Calculated properties

BaPd(IO$_{3}$)$_{4}$ (space group P1) was studied in r2SCAN, where its EFG tensor eigenvalue V$_{zz}$ for Ba equals 11.3 ×10²¹ V/m², its quadrupole asymmetry parameter for barium equals 0.82, its Ba quadrupolar coupling constant C$_{Q}$ (absolute value) equals 64.5 MHz and its highest-frequency Ba NQR line equals 35.7 MHz. Within r2SCAN+rVV10, BiIn$_{2}$GaI$_{6}$ (space group R3) is found to have an EFG tensor eigenvalue V$_{zz}$ for Bi of 0.31 ×10²¹ V/m², a quadrupole asymmetry parameter for bismuth of 0.00, a Bi quadrupolar coupling constant C$_{Q}$ (absolute value) of 3.12 MHz, a highest-frequency Bi NQR line of 0.520 MHz, an EFG tensor eigenvalue V$_{zz}$ for Ga of 0.36 ×10²¹ V/m² and a quadrupole asymmetry parameter for gallium of 0.00. AgGa$_{5}$Se$_{8}$ (space group C2) was studied in r2SCAN, where its EFG tensor eigenvalue V$_{zz}$ for Ag equals 1.57 ×10²¹ V/m² and its quadrupole asymmetry parameter for silver equals 0.90. Within r2SCAN+rVV10, La$_{7}$GeP$_{5}$ (space group Cmcm) is found to have an EFG tensor eigenvalue V$_{zz}$ for Ge of -6.31 ×10²¹ V/m², a quadrupole asymmetry parameter for germanium of 0.55, a Ge quadrupolar coupling constant C$_{Q}$ (absolute value) of 29.9 MHz and a highest-frequency Ge NQR line of 4.86 MHz. Within r2SCAN, Sr$_{2}$MnZn$_{3}$Ge$_{4}$ (space group P$\bar{4}$m2) is found to have an EFG tensor eigenvalue V$_{zz}$ for Sr of 1.38 ×10²¹ V/m², a quadrupole asymmetry parameter for strontium of 0.86, a Sr quadrupolar coupling constant C$_{Q}$ (absolute value) of 10.2 MHz, a highest-frequency Sr NQR line of 1.59 MHz, an EFG tensor eigenvalue V$_{zz}$ for Mn of -1.10 ×10²¹ V/m² and a quadrupole asymmetry parameter for manganese of 0.00. Au$_{4}$GeBi (space group F$\bar{4}$3m) was studied in r2SCAN, where its EFG tensor eigenvalue V$_{zz}$ for Ge equals 0.00 ×10²¹ V/m² and its EFG tensor eigenvalue V$_{zz}$ for Bi equals 0.00 ×10²¹ V/m². Within r2SCAN+rVV10, InAlTe2 (space group I4/mcm) is found to have an EFG tensor eigenvalue V$_{zz}$ for In of -0.67 ×10²¹ V/m², a quadrupole asymmetry parameter for indium of 0.00, an In quadrupolar coupling constant C$_{Q}$ (absolute value) of 12.5 MHz, a highest-frequency In NQR line of 2.08 MHz, an EFG tensor eigenvalue V$_{zz}$ for Al of -0.169 ×10²¹ V/m² and a quadrupole asymmetry parameter for aluminum of 0.00. Within r2SCAN, Zr$_{2}$Nb$_{4}$C$_{3}$P$_{3}$ (space group C2/c) is found to have an EFG tensor eigenvalue V$_{zz}$ for Zr of -3.04 ×10²¹ V/m², a quadrupole asymmetry parameter for zirconium of 0.34, a Zr quadrupolar coupling constant C$_{Q}$ (absolute value) of 13.0 MHz and a highest-frequency Zr NQR line of 3.80 MHz. CeY$_{3}$Ru$_{3}$ (space group R3m) was studied in r2SCAN, where its EFG tensor eigenvalue V$_{zz}$ for Y equals 7.93 ×10²¹ V/m², its quadrupole asymmetry parameter for yttrium equals 0.43, its EFG tensor eigenvalue V$_{zz}$ for Ru equals 11.6 ×10²¹ V/m², its quadrupole asymmetry parameter for ruthenium equals 0.29, its Ru quadrupolar coupling constant C$_{Q}$ (absolute value) equals 129 MHz and its highest-frequency Ru NQR line equals 38.2 MHz. Zr$_{6}$FeGe$_{2}$ (space group P$\bar{6}$2m) was studied in r2SCAN, where its EFG tensor eigenvalue V$_{zz}$ for Fe equals 1.45 ×10²¹ V/m², its quadrupole asymmetry parameter for iron equals 0.00, its EFG tensor eigenvalue V$_{zz}$ for Ge equals 3.81 ×10²¹ V/m², its quadrupole asymmetry parameter for germanium equals 0.00, its Ge quadrupolar coupling constant C$_{Q}$ (absolute value) equals 18.1 MHz and its highest-frequency Ge NQR line equals 3.01 MHz. LaFeO$_{2}$(O$_{2}$) (space group P$\bar{1}$) was studied in r2SCAN+U, where its EFG tensor eigenvalue V$_{zz}$ for La equals 11.2 ×10²¹ V/m², its quadrupole asymmetry parameter for lanthanum equals 0.13, its La quadrupolar coupling constant C$_{Q}$ (absolute value) equals 55.7 MHz, its highest-frequency La NQR line equals 11.9 MHz, its EFG tensor eigenvalue V$_{zz}$ for Fe equals -8.95 ×10²¹ V/m² and its quadrupole asymmetry parameter for iron equals 0.62. Ba2SrCaAu (space group P4/mmm) was studied in r2SCAN, where its EFG tensor eigenvalue V$_{zz}$ for Ba equals -6.14 ×10²¹ V/m², its quadrupole asymmetry parameter for barium equals 0.21, its Ba quadrupolar coupling constant C$_{Q}$ (absolute value) equals 35.0 MHz, its highest-frequency Ba NQR line equals 17.6 MHz, its EFG tensor eigenvalue V$_{zz}$ for Sr equals -6.70 ×10²¹ V/m² and its quadrupole asymmetry parameter for strontium equals 0.00.